First-principles data

| Compound | Space group | Method | Result |
|---|---|---|---|
| BiSb2As | R3m | r2SCAN+rVV10 | ε″ (interband, 3 eV) 24; ε″ (interband, 5 eV) 5.1 |
| CoPd$_{7}$ | I4/mmm | DFT (r2SCAN) | ε″ (interband, 0.5 eV) 86; ε″ (interband, 0.75 eV) 61; ε″ (interband, 1 eV) 57; ε″ (interband, 1.25 eV) 42; ε″ (interband, 1.5 eV) 32; ε″ (interband, 2 eV) 20 |
| LaRhGa6 | P4/mmm | DFT (r2SCAN) | ε″ (interband, 3 eV) 18; ε″ (interband, 5 eV) 8.8 |
| YbZnPb | P6$_{3}$mc | DFT (r2SCAN) | ε″ (interband, 0.5 eV) 31; ε″ (interband, 0.75 eV) 31; ε″ (interband, 1 eV) 21; ε″ (interband, 1.25 eV) 23; ε″ (interband, 1.5 eV) 20; ε″ (interband, 2 eV) 27 |
| Zr3Ni2RuGa3 | P-62m | DFT (r2SCAN) | ε″ (interband, 3 eV) 22; ε″ (interband, 5 eV) 8.9 |
| LaMg$_{2}$Cu$_{2}$ | C2/m | DFT (r2SCAN) | ε″ (interband, 3 eV) 7.8; ε″ (interband, 5 eV) 4.7 |
| Mg7Zn3 | P63mc | DFT (r2SCAN) | ε″ (interband, 3 eV) 5.4; ε″ (interband, 5 eV) 1.1 |
| Pt$_{5}$AuZn$_{4}$ | P4/mmm | DFT (r2SCAN) | ε″ (interband, 3 eV) 10; ε″ (interband, 5 eV) 6.0 |